Computed values

Calculations on T′-Eu2CuO4 with DFT (r2SCAN) yield a shear modulus of 72 GPa and a Young modulus of 186 GPa.

With DFT (r2SCAN), we obtain for Al(OH)F2 (space group P1) a shear modulus of 72 GPa and a Young modulus of 157 GPa.

With DFT (r2SCAN), we obtain for W4CrGaB2 (space group I4/mcm) (spin-restricted) a shear modulus of 157 GPa and a Young modulus of 401 GPa.

With r2SCAN+rVV10, we obtain for AcPdSb (space group F-43m) a shear modulus of 24 GPa and a Young modulus of 64 GPa.